First-principles data

## ordered SrHf0.5Ti0.5O3 (I4/m)
DFT (PBEsol) results
remark: doubtful
direction-averaged hole mass m_h (harmonic mean): 1.877 mₑ

## Al3Ta3N8 (Pm)
r2SCAN meta-GGA results
remark: doubtful
direction-averaged hole mass m_h (harmonic mean): 1.395 mₑ